Simulation summary

YPtSi(100) surface in Pnma, #62, terminated by 2 Y, with Si beneath
functional: DFT-r2SCAN
vacuum work function: 3.25 eV

Ba2Cu3P4(110) surface in Ibam, #72, P-terminated, with 2 Cu beneath
functional: DFT-r2SCAN
vacuum work function: 3.80 eV

Ca2PdAl3 in P63/mmc, (0001) surface, ending in Ca over 3 Al
functional: DFT-r2SCAN
vacuum work function: 1.56 eV

La5Sb3Br(0001) surface in P63/mcm, #193, terminated by Br (out of La2Br), with La3Sb3 beneath
functional: r2SCAN+rVV10
vacuum work function: 3.41 eV